W(CH3)3(CH)/W(110) adsorption system / rev-vdW-DF2 / shortest adsorbate-surface W-W bond length: 2.63 Å / closest C(ads)–W(surf) contact: 2.19 Å / closest H(ads)–W(surf) contact: 2.01 Å / longest W-C bond length in the adsorbate: 2.17 Å / longest C-H bond length in the adsorbate: 1.17 Å
C dangling bond (backed by three Si, a C adatom over a second-layer C) with added H near the interface of SiO2 on the polar faces of 4H-SiC, 0.4 Å from interface 1 on the amorphous SiO2 side, Si-face (0001) 4H-SiC/SiO2 interface / DFT-HSE06 (remark: one site in one model; a lower structure may be missing; the defect moves or rebonds away from this site; this method missed its lab check) / binding energy (positive if bound) relative to interstitial H 7.0 Å into the 4H-SiC (Fermi level at the VBM of 4H-SiC): 1.54 eV
reactant complex of the gas-phase oxidative addition Ir(EtCp) + CH3CH2I → Ir(C2H5)(EtCp)I, triplet state / ωB97X-D3(BJ) / C–I distance (bond broken in the reaction): 2.14 Å / C-I Mayer bond order (bond broken by the reaction): 0.97 / d(Ir–C) for the bond formed by the reaction: 3.72 Å / Mayer bond order of the Ir–C bond formed in the reaction: 0.03 / d(Ir–I) for the bond formed by the reaction: 2.54 Å / Mayer bond order of the Ir–I bond formed in the reaction: 0.72
gas-phase oxidative addition IrCp(CO) + SiH4 → IrH(SiH3)Cp(CO) / collision theory for hard spheres 5 Å across (remark: not checked against measurements; no saddle was found, and the real rate may be far lower; one step's saddle wasn't found in DFT; needs a change of spin, so may be far slower; may be far slower at low pressure) / singlet-channel upper bound on log₁₀[k_∞(100 °C)/(cm³ molecule⁻¹ s⁻¹)]: -9.4 / singlet-channel upper bound on log₁₀[k_∞(200 °C)/(cm³ molecule⁻¹ s⁻¹)]: -9.3 / singlet-channel upper bound on log₁₀[k_∞(300 °C)/(cm³ molecule⁻¹ s⁻¹)]: -9.3 / singlet-channel upper bound on log₁₀[k_∞(400 °C)/(cm³ molecule⁻¹ s⁻¹)]: -9.3